Computed values

Compound & Case & Functional & Remark & Result \\
\hline
bare Ru(0001) & reaction HfCp2Cl2 → Hf(C5H5)2Cl* + Cl* (HfCp2Cl2 = dichlorobis(cyclopentadienyl)hafnium) at a full inhibitor layer of bis(dimethylamino)dimethylsilane (bound by SiMe2(NMe2)2 → SiC6H17N2* + ½ H2; 1.9 per nm²), less one molecule per cell,, 1.57 nm² cell & optB88-vdW//r2SCAN+rVV10 & not checked against measurements & ΔE_rxn (separated reactants → adsorbed products) -0.58 eV \\
F-covered Mo(110) (3.6 F atoms per nm² on the terrace) & etch step *MoOF + *F → MoOF2(g) (the Mo is an adatom, and takes F from the terrace), 1.12 nm^2 surface supercell & RPBE//r2SCAN+rVV10 & not checked against measurements & ΔE to the adsorbed final state, prior to desorption 0.72 eV; ΔE_reaction (product adsorbed, most stable form found) 0.51 eV \\
SiO2(101) (α-cristobalite, 4.9 single silanols/nm²) & reaction O-ZrCl3* + H → O-ZrCl2* + HCl (ligand's removal by a hydrogen atom; following O-H* + ZrCl4 → O-ZrCl3* + HCl; the grafted Zr is bonded to one O and one OH of the surface), slab area 1.63 nm² per cell & HSE06-D3(BJ)//r2SCAN+rVV10 & not checked against measurements & reaction energy from separated reactants to separated products 0.32 eV; ΔE (separated reactants → adsorbed products, before desorption) -0.23 eV; E_des of the gas-phase product 0.56 eV \\
decomposition of surface-bound CH3N(CH2)CH2C(CH2)O to surface-bound CH2N(CH2)CH2C(CH2)O and hydrogen adatom on Cu(111) & - & rev-vdW-DF2 & not checked against measurements & reaction energy relative to isolated adsorbed species, without coadsorbate interactions 0.67 eV \\
decomposition of surface-bound SiH2Cl to surface-bound SiH2 and chlorine adatom on Ir(111) & - & RPBE//rev-vdW-DF2 & not checked against measurements & reaction energy relative to isolated adsorbed species, without coadsorbate interactions -0.10 eV \\